Simulation summary

- Mg_Al at the Σ3 (112)[11̄0] STGB in CsCl-type NiAl, substitutional at the most open Al site, one solute per 0.80 nm²: DFT (r2SCAN) (remark: not checked against measurements) impurity segregation energy with respect to a substitutional lattice site in bulk NiAl (negative if bound) -0.08 eV
- transition state in the aqueous cleavage of the Si-O bond of Si(CH3)3-OSi(OH)3 (a cluster model of a silylated oxide or low-k film) by H3PO4 with H3O⁺, 3 further explicit waters, etchant at 1 mol/L, its parts already together, direct path with no adduct; at this point: Si-O forms, Si-O breaks and 2 H transfers: B3LYP-D4/C-PCM Si–O_LG distance (LG: leaving group) 1.934 Å, abs(ν_imag) 117 1/cm, Si-O distance (forming bond) 2.279 Å, entering group–reaction centre–leaving group angle 173 deg